Computed values

At the RPA@r²SCAN level, Au7Cu2 in C2/m shows a formation enthalpy of -0.03 eV per atom.